Calculated properties

a-Si:H with 10 at.% H (H12Si108 model), one triplet O2 molecule, deepest energy well in a single cell, centered 2.39 Å from the closest atom of the undisturbed matrix, with a closest contact of 2.43 Å between O and H / r²SCAN on r²SCAN+rVV10 geometries (remark: not checked against measurements; a learned potential made the glass; the search can miss sites where the gas takes an electron or reacts; for the intact gas, which may also react with the glass) / E(host + dissolved gas) − E(host) − E(free gas) 0.08 eV
3C polytype of SiC (F-43m) with tellurium substituting for 3.12% of the carbon at a dopant density of 1.5×10²¹ cm⁻³, periodically doped with neutral impurities, r2SCAN cell parameters from before doping / r2SCAN meta-GGA (remark: the same calculation in HSE06 missed its lab check) / [m_opt(SOC) − m_opt(no SOC)]/m_opt(no SOC) for the rigid-band pristine host with the same number of electrons 0.0 %
low-density amorphous InGaZnO4 (4.75 g/cm³), O atom (of a hydroxyl; neighbours In at 2.24 Å (which has 6 O), In at 2.25 Å (6 O), In at 2.26 Å (5 O); H at 0.976 Å; 0.98 Å from the defect) at interstitial H (charge -1; as a hydroxyl; nearest metals In at 2.7 Å, In at 2.8 Å, In at 2.8 Å, Ga at 2.8 Å and Ga at 2.9 Å) / HSE06 ΔSCF on r²SCAN geometries (remark: a learned potential made the glass; it may ionize in a larger cell; metals trap two of the electrons, and in HSE06 such forms are almost never as stable as charge +1; includes a lasting rearrangement of the glass; without the cell's charged background, about 0.2 eV higher per unit of positive charge) / O 1s BE shift vs. mean O BE of the defect-free film 1.80 eV
gas-phase ion-pair formation e⁻ + ZnMe(StBu) → Zn(StBu)⁺ + CH3⁻ + e⁻ / B2GP-PLYP-D3(BJ)//ωB97X-D3(BJ) (remark: not checked against measurements) / thermochemical threshold at 0 K 10.58 eV
amorphous 1:4:1 indium-gallium-zinc oxide, Ga atom (neighbours O at 1.84, 1.85, 1.98 and 2.28 Å; H at 1.60 Å; nearest metal Ga at 3.03 Å; 1.6 Å from the defect) at an O vacancy holding one H (charge +1; as H on metal; the missing O was bonded to 3 Ga; nearest metals Ga at 1.8 Å, Ga at 2.0 Å, Ga at 2.2 Å, Ga at 3.1 Å and Zn at 3.1 Å) / LAK on r²SCAN geometries (remark: such values missed their lab check; a learned potential made the glass) / ⁷¹Ga quadrupolar coupling constant C_Q -21.8 MHz / quadrupolar asymmetry 0.83
the reaction Mo((CH3)3CN)(NH2)* → Mo((CH3)3CN)* + NH2* on Mo/N-terminated β-Mo2N(001) / rev-vdW-DF2 (remark: this method missed its lab check; the program warned about an electronic state) / energy barrier for the surface reaction from the adsorbed initial state 1.35 eV
wet-chemical oxidation of the Si-H bond in SiF3-H with aqueous PAA (peracetic acid), with 3 extra water molecules treated explicitly, 1 mol L⁻¹ etchant, oxidation via a multistep mechanism / LC-ωPBE-D3(BJ)/SMD//B3LYP-D4 (remark: this method missed its lab check; the change with temperature is unreliable; B3LYP-D4 and ωB97M-V disagree, so the saddle may be misplaced) / log10 k (Eyring, per bond, k in s⁻¹, 80 °C, 1 M etchant) -2.2
Si2N2O (Cmc21), N on O's site next to a vacancy of O, charge -1, Cs symmetry, local vibrational mode: the highest of 2, an asymmetric Si-N-Si stretch / r2SCAN meta-GGA (remark: the structure may be metastable in r2SCAN) / mode kinetic energy fraction on the defect N 0.76 / kinetic energy fraction of the mode localized on the larger contributor of the 2 Si neighbors at 1.62 Å from the defect N 0.09 / kinetic energy fraction of the mode localized on the smaller contributor of the 2 Si neighbors at 1.62 Å from the defect N 0.09
bare wurtzite ZnO(10-10), ordered monolayer of the phosphonic acid C7H9O3P (R-PO(OH)2 → RPO3H* + H*, R = benzyl, H* on a surface anion), 3.98 molecules/nm², 2 per cell / rev-vdW-DF2 (remark: this kind of calculation missed its lab check; such changes were mostly too negative; protons moved, so the layer isn't quite the equation's product) / ΔΦ (vacuum level shift, no band bending) -0.04 eV
Ni(acac)2 adsorbed on Al/Ni-terminated NiAl(110) precovered with 7.3 CH3 per nm², 1.64 nm² cell, acac: acetylacetonate / optB88-vdW//rev-vdW-DF2 (remark: the same calculation in rev-vdW-DF2 missed its lab check on clean surfaces; it binds differently on the clean surface) / adsorption energy relative to that on the clean surface (positive = destabilized) 0.90 eV
amorphous 1:3:6 indium-gallium-zinc oxide, O atom (bonded to 1 Ga and 2 Zn; 2.01 Å from the defect) at interstitial H (charge -1; as a hydroxyl; nearest metals Zn at 2.5 Å, Zn at 2.6 Å, Zn at 2.7 Å, Ga at 2.8 Å and Ga at 2.8 Å) / r2SCAN meta-GGA (remark: not checked against measurements; a learned potential made the glass; metals trap two of the electrons, and in HSE06 such forms are almost never as stable as charge +1; without the cell's charged background, about 0.2 eV higher per unit of positive charge; with the core hole its sign may differ) / initial-state contribution to the O 1s binding energy shift from the average over O atoms in the defect-free film 0.18 eV / O 1s binding energy shift without final-state effects, relative to the same atom in the absence of the defect 0.21 eV
gas-phase reaction RhCp(CO)(PEt3) → RhCp(PEt3) + CO / a collision-limit estimate on PBE0-D3(BJ) (remark: not checked against measurements; a ground state's spin is unsure) / upper-bound log10 k(p→∞) at 200 °C, with k in s⁻¹ -10.8 / upper-bound log10 k(p→∞) at 300 °C, with k in s⁻¹ -5.8 / upper-bound log10 k(p→∞) at 400 °C, with k in s⁻¹ -2.2
gas-phase reaction TeH(iPr) → TeH2 + propene / PBE0-D3(BJ) (remark: not checked against measurements) / ΔH‡_298K for a single step 191.0 kJ mol⁻¹ / molar entropy of activation for one step at 298 K and 1 bar 30 J/(mol K)
gas-phase reaction RhH(CO)4 + N2H4 → Rh(NH2NH)(CO)4 + H2 / ωB97X-D3(BJ) / first reactant's reacting Rh–H bond length 1.58 angstrom / Rh-H Mayer BO (reacting bond, reactant 1) 0.78 / Rh Hirshfeld charge (first reactant) 0.16 e / length of the reacting H–N bond in the second reactant 1.02 angstrom / Mayer bond order (MBO) of the reactive H–N bond in the second reactant 0.99
isolated neutral Mn–Br atom pair, pair energy minus the sum of the isolated-atom energies, lowest state found / scalar-relativistic PBE0 (remark: not checked against measurements) / pair potential V(r) at r = 0.6 Å 807.0 eV / pair potential V(r) at r = 0.7 Å 483.2 eV / pair potential V(r) at r = 0.8 Å 293.6 eV / pair potential V(r) at r = 0.9 Å 179.9 eV / pair potential V(r) at r = 1 Å 111.8 eV / pair potential V(r) at r = 1.1 Å 71.26 eV
β-Si3N4(0001) with 6.0 NH2 and 6.0 NH per nm², band of the scissor of CH2 bonded to C and N (mixed with the antisymmetric deformation of CH3 bonded to N; 2 modes per cell) at the reacting site after the step N-H* + Hf(NEtMe)4 → N-Hf(NEtMe)3* + HNEtMe, 1.5 nm² cell / rev-vdW-DF2 (remark: not checked against measurements; the product may have lower forms) / surface-normal component of the infrared intensity per cell 0.2 km/mol
diamond cubic silicon (Fd-3m), substitutional cobalt (Co_Si), μ_tot(q = -1) = 2 μB, μ_tot(q = -2) = 3 μB / DD-r²SCAN (remark: such values missed their lab check) / 0 K emission peak width (FWHM) for capture of a VBM hole by the -2 charge state 0.11 eV
GaAs (F-43m) with C on 3.12% of the As sites (6.9×10²⁰ cm⁻³), periodic array of neutral dopants, at the undoped r2SCAN lattice, no spin-orbit coupling / r2SCAN meta-GGA (remark: not checked against measurements) / position of the L conduction-band minimum relative to E_c before doping 0.409 eV / L-valley energy shift with respect to the CB edge due to doping 0.151 eV
individual Zn adatom on a bare (-111)-oriented monoclinic ZrO2 substrate / DFT (PBEsol) (remark: the same calculation in r2SCAN+rVV10 missed its lab check on metal adatoms) / adatom binding energy relative to the free atom (negative = bound) -0.342 eV
gas-phase dissociative ionization e⁻ + Zn(OiPr) → Zn⁺ + OiPr + 2 e⁻ / CCSD(T)//ωB97X-D3(BJ) (remark: not checked against measurements) / thermochemical threshold at 0 K 10.82 eV
CH3-terminated amorphous SiO2 (4.1 Si-CH3 nm⁻²), surface C atom (bonded to 3 H, and to O of the adsorbate; 0.1 Å below the adsorbate-free surface's top heavy atom) beside reacted H2O2 (split into OH (on Si) and CH4O (with CH3 from the slab, with no bond to the surface)), surface coverage 0.69 nm⁻² / PBEsol ΔSCF on r²SCAN+rVV10 geometries (remark: its lab check passed, but had no case like this; one small patch, and a learned potential made the glass; other products may be lower) / C 1s BE (vs. E_vac of the adsorbate-free surface, one-point calibration to experiment) 291.43 eV
polar orthorhombic (Pca21) Hf0.5Zr0.5O2 with Al on 6.25% of the cation sites, Si on 3.12% of the cation sites and compensating vacancies on 1.56% of the O sites, stress-free, one quasi-random Zr15Hf14Al2SiO63 cell, uniform polarization reversal with oxygen crossing the cation planes, through Pbcm / r²SCAN+rVV10 (remark: this method missed its lab check; the polar phase is strongly distorted; real films switch at far lower fields) / intrinsic coercive field from max. dE/dP along the path, forward switching 15.0 MV/cm / intrinsic switching field from the maximum slope of the energy path, backward 35.4 MV/cm
an adlayer of CH3O on Mo(110), 1.12 nm² cell / r²SCAN+rVV10//rev-vdW-DF2 (remark: the surface itself rearranges; at best metastable in rev-vdW-DF2; a forced packing, past saturation) / integral formation energy per adsorbate at 13.4 nm⁻² coverage, vs. CH4(g), H2O(g) and H2(g) 0.73 eV
HCl* dissociation into Cl* and H* on O-precovered, Si-terminated tetragonal MoSi2(112) (14.5 O/nm²), supercell area of 1.24 nm² / harmonic transition-state theory on optB88-vdW//rev-vdW-DF2 (remark: the same calculation in rev-vdW-DF2 missed its lab check on clean surfaces' barriers; the surface itself rearranges; the layer rearranges into a higher form than its reference, and a lower one may exist; the layer has a lower arrangement that the search missed; may include a further rebuilding of the surface) / log10 k_b (s⁻¹ per site, unit coverages) at 300 °C -3.9
3C-silicon carbide, migration of the silver interstitial, path: the lowest for long-range travel, charge +1 / r2SCAN meta-GGA (remark: a rival form or path lies close; not checked against measurements) / diffusion barrier at -1.5% volume change under isotropic (hydrostatic) strain 1.045 eV / diffusion barrier at +1.5% volume change under isotropic (hydrostatic) strain 1.007 eV / migration energy at -2% biaxial strain in the (001) plane for the most favorable orientation 1.020 eV / migration energy at +2% biaxial strain in the (001) plane for the most favorable orientation 0.951 eV / E_m under [110] uniaxial stress at -1% strain (most favourable orientation) 0.917 eV / E_m under [110] uniaxial stress at +1% strain (most favourable orientation) 0.891 eV
[SnCl(H2O)3]⁺ dissolved in water, disphenoidal geometry, multiplicity 1 / B3LYP-D4/C-PCM with no outer waters / Sn–Cl bond distance 2.499 angstrom / shortest Sn–OH2 bond length 2.349 angstrom / max. tin–water bond length r(Sn–O_w) 2.497 angstrom
surface-hydroxylated α-Al2O3(0001) with bridge-bonded OH at an areal density of 15.3 nm⁻², band of the skeletal bend at Al bonded to six O (mixed with the Hf-O stretch of O bonded to two Al and Hf; Al-O stretch of O bonded to two Al and Hf; one mode per cell) at the reacting site before the step O-H* + O-HfCl3* → (O)2HfCl2* + HCl (earlier: HfCl4 binds at O-H and loses Cl as HCl), 1.4 nm² surface cell / r²SCAN+rVV10 / fraction of the band's vibrational character from the assigned motion 32 %
amorphous 3:2:1 indium-gallium-zinc oxide, In atom (neighbours O at 2.06, 2.11, 2.12, 2.13, 2.40 and 2.47 Å; nearest metal In at 3.11 Å; 4.9 Å from the defect) at an O vacancy (charge +1; the missing O was bonded to 2 In and 2 Ga; nearest metals Ga at 1.8 Å, Ga at 1.9 Å, In at 2.2 Å, In at 2.4 Å and Ga at 3.5 Å) / LAK on r²SCAN geometries (remark: not checked against measurements; a learned potential made the glass; the isotropic part lacks core polarization; this form is never the stable one in HSE06) / A_iso(¹¹⁵In) 102 MHz / smallest-magnitude principal value of the ¹¹⁵In hyperfine tensor 95.0 MHz / second-strongest principal hyperfine coupling to the indium-115 nucleus 96.0 MHz / ¹¹⁵In HFCC (largest-magnitude principal component) 113 MHz
Ti atom adsorbed on the surface of a freestanding 1T-HfS2 monolayer / r²SCAN+rVV10 (remark: depends on the cell's size; such values missed their lab check) / (0/1−) acceptor level above the valence band 1.63 eV / (0/1−) acceptor level below the conduction band 0.00 eV / position of the 0/-1 defect transition level relative to E_vac -5.08 eV
first intermediate in the aqueous cleavage of the Si-C bond of Si(OH)3-CH2SiH3 (a cluster model of SiC or SiCO) by HF with H3O⁺, 3 further explicit waters, etchant at 1 mol/L, its parts already together, dissociative path; at this point: with the bond whole / B3LYP-D4/C-PCM / Si–C(leaving group) distance 2.027 angstrom
centrosymmetric orthorhombic (Pbcn) HfO2 with B dopants on 12.5% of the metal sites and dopant-compensating vacancies on 3.12% of the O sites, fully relaxed, single Hf28B4O62 SQS / HSE06 on r²SCAN+rVV10 geometries (remark: not checked against measurements) / highest occupied electronic level measured from that of the polar Pca2_1 structure, with energies lined up at the anions -0.35 eV / conduction-band offset relative to the polar Pca21 phase (anion-aligned) 0.16 eV
reaction of aqueous Ge(OH)4 with H3PO4 to form Ge(H2PO4)(OH)3(H2O), ligand, in any protonation state: phosphate / ωB97M-V/C-PCM//B3LYP-D4 with no outer waters (remark: not checked against measurements, and ωB97M-V/SMD's mean absolute error on binding constants is 8.1 log units) / log10 equilibrium constant (25 °C) -1.8